Calculated properties

compound	space group	case	method	remark	result
ordered Hf₀.₅Zr₀.₅O₂	Pc	lanthanum–tungsten defect pair (LaZr–WHf), polar orthorhombic phase, Hf and Zr in alternate (001) planes, charge 0, spin 1/2, about C1 symmetry, nucleus: La with 8 O at 2.29 to 2.89 Å, part of the defect, 3.74 Å from the atom with the most spin	HSE	hardly checked against measurements for such a metal; the isotropic part lacks core polarization	smallest-magnitude principal value of the ¹³⁹La hyperfine tensor 0.38 MHz; intermediate-magnitude principal value of the HFC tensor A(¹³⁹La) -0.73 MHz; eigenvalue of the ¹³⁹La hyperfine interaction tensor with the largest absolute value -1.42 MHz
ALD surface step RhCl₃* + H* → RhCl₂* + HCl* on Rh(111) with 11.9 nm⁻² of preadsorbed H	-	periodic surface cell of 1.01 square nanometres	harmonic transition-state theory on r2SCAN+rVV10//rev-vdW-DF2	the same calculation in rev-vdW-DF2 missed its lab check on clean surfaces' barriers; the barrier may be too high, as the path starts above the reactants' lowest state; the barrier may be too low, as DFT didn't follow the whole path; DFT didn't follow the whole path; the slab's lower magnetic state isn't used; may be too fast, as any rise to the separated fragments isn't counted	lg(kf/s⁻¹) at 200 °C, site-normalised, unit coverages -4.3; lg(kf/s⁻¹) at 300 °C, site-normalised, unit coverages -1.2; lg(kf/s⁻¹) at 400 °C, site-normalised, unit coverages 1.0